{"formula": "YAg2O4", "sg": "C2/c", "xc": "r2SCAN", "remark": "without LO-TO splitting", "highest zone-center phonon frequency [cm⁻¹]": 579}
{"formula": "ordered LiNbSe0.5S1.5", "sg": "P3m1", "case": "at 600 K", "xc": "r2SCAN", "frequency below which heat is carried in 100 nm grains (50%) [cm-1]": 125, "frequency below which heat is carried in 100 nm grains (90%) [cm-1]": 165}
{"formula": "Cs3CdI5", "sg": "Pnma", "xc": "r²SCAN+rVV10", "remark": "without LO-TO splitting", "highest zone-center phonon frequency [cm⁻¹]": 166}
{"formula": "MgB2C2", "sg": "Pnnm", "xc": "r2SCAN", "calculated band gap [eV]": 1.58}
{"formula": "2H-MoSe2", "sg": "P63/mmc", "case": "electrons", "xc": "PBEsol on HSE06 bands + spin-orbit coupling", "density of states mass of all valleys at 300 K [m_e]": 2.0, "effective density of states at 300 K [×10¹⁹ per cm³]": 7.1, "modelled Seebeck coefficient at 1e18 per cm3 at 300 K [μV/K]": -510, "modelled highest power factor at 300 K [μW/(cm K²)]": 34, "electronic permittivity": 11.9, "static permittivity": 12.2}
{"formula": "Ag2CdGeTe4", "sg": "I-4", "xc": "r²SCAN+rVV10", "isochoric specific heat at 298 K [J/(g K)]": 0.213}
{"formula": "InCr(BO3)2", "sg": "R-3", "xc": "r²SCAN+U", "net magnetic moment [μB per atom]": 0.30}
{"formula": "monoclinic Cu2SiS3", "sg": "Cc", "xc": "r²SCAN + spin-orbit coupling", "undoped Seebeck coefficient (best conducting, 900 K) [μV/K]": -317, "undoped Seebeck coefficient (second, 900 K) [μV/K]": -424, "undoped Seebeck coefficient (third, 900 K) [μV/K]": -266}
{"formula": "BaSnSi3O9", "sg": "P-6c2", "xc": "r2SCAN", "refractive indices for light polarised (across c)": 1.665, "refractive indices for light polarised (along c)": 1.645, "expt.": "refractive index = 1.685 (pabstite, at 589 nm, in the basal plane), refractive index = 1.674 (pabstite, at 589 nm, along c)"}
{"formula": "In4SnS8", "sg": "R3m", "case": "holes", "xc": "HSE06 + spin-orbit coupling", "Seebeck coefficient at 300 K (doping 1e+18 per cm³) [μV/K]": 744, "Seebeck coefficient at 300 K (doping 1e+19 per cm³) [μV/K]": 546, "Seebeck coefficient at 300 K (doping 1e+20 per cm³) [μV/K]": 347, "Seebeck coefficient at 300 K (doping 1e+21 per cm³) [μV/K]": 147}
{"formula": "Mn(SO2)2(AsF6)2", "sg": "Fdd2", "xc": "HSE06", "electronic permittivity": 2.07, "refractive index": 1.44, "birefringence": 0.035, "reflectance below the gap": 0.032, "electronic polarisability [Å³ per formula unit]": 19.3}
{"formula": "Ba2AgF8", "sg": "Immm", "xc": "r2SCAN", "vibrational free energy (50 K) [meV/atom]": 40, "vibrational free energy (100 K) [meV/atom]": 36, "vibrational free energy (200 K) [meV/atom]": 19, "vibrational free energy (298 K) [meV/atom]": -7, "vibrational free energy (600 K) [meV/atom]": -131, "vibrational free energy (1000 K) [meV/atom]": -353}